Computed values

Q: What does MACE-MPA-0 (machine-learned potential) give for a lithium-on-magnesium substitution (Li_{Mg}) (site 1 of 2) in rhombohedral ordered Mg0.4Cd0.6S in R3m, #160 (substitution level 1/8)?
A: The substitution energy is 0.94 eV.

Task: estimate the r2SCAN+rVV10 result for an antimony-on-tin substitution (Sb_{Sn}) (site 4 of 5) in orthorhombic ordered Sn0.625Ge0.375O in Pmm2, #25 (substitution level 1/10) (remark: doubtful: two programs disagree under rev-vdW-DF2).
Answer: substitution energy 1.39 eV

Task: estimate the HSE06 result for Ba substituting for La in Rb2LaOsO6 in Fm-3m (1 in 4).
Answer: substitution energy 2.48 eV

Q: What does PBEsol give for Ga substituting for Al in Nb6WAl in Pm-3 (1 in 4)?
A: The substitution energy is -0.16 eV.